Ba substituting for Cs in CsSrF3 (R-3c) (1 in 6) was studied in LDA, where its calculated widest gap near the Fermi level equals 5.992 eV and its calculated gap between filled and empty levels equals 0.000 eV. Within PBEsol, Sn substituting for Pd in VPd3 (Pm-3m) (1 in 24) (remark: not the ground state) is found to have a density of states within about 0.4 eV of the Fermi level of 0.989 states/eV per atom, a spin polarisation near the Fermi level of 82.28 % and a largest spin moment on one atom of 1.592 μB. A freestanding sheet of monoclinic GaBNP (C2/m) (1L) was studied in r2SCAN+D3(BJ)-ATM, where its formation energy equals -0.32 eV/atom. A beryllium dopant on a silicon site (12-fold site) in monoclinic titanium disilicide (C2/c) (substitution level 1/20) was studied in SCAN+rVV10, where its density of states within about 0.4 eV of the Fermi level equals 0.249 states/eV per atom. Within PET-OMat-S (machine-learned potential), a cobalt dopant on a nickel site (next to 12 Ni) in cubic Ni<sub>7</sub>Cr (Fm-3m) (substitution level 1/28) is found to have a substitution energy of -0.02 eV. A tellurium dopant on a selenium site in tetragonal Ti<sub>5</sub>Se<sub>4</sub> (I4/m) (substitution level 1/12) was studied in PBEsol, where its density of states within about 0.4 eV of the Fermi level equals 0.748 states/eV per atom. A neutral Y interstitial in YGa3 (Pm-3m) (32-atom cell, Y-rich) was studied in LDA (remark: doubtful: it includes the strain energy of another functional's geometry), where its formation energy equals -0.84 eV. A (110) film of AgBr (about 14 Å thick, with Rb for the outermost Ag) was studied in PBEsol, where its electron affinity equals 1.13 eV.